First-principles data

O on N's site next to Si on Al's site in wurtzite AlN [P63mc] (charge -1, spin 1/2, about Cs symmetry, nucleus: N with 4 Al at 1.88 to 1.90 Å, 3.62 Å from the atom with the most spin, mean of 2 alike) was studied in HSE06, where its ¹⁴N isotropic hyperfine coupling constant equals 17.8 MHz, its nitrogen-14 anisotropic hyperfine parameter (A∥ − a)/2 equals 1.23 MHz, its ¹⁴N NQCC equals -0.20 MHz, its η_EFG equals 0.76, its Voronoi spin population of the atom equals 0.033 electrons and its s contribution to the site's PAW-sphere spin magnetisation equals 0.006 electrons.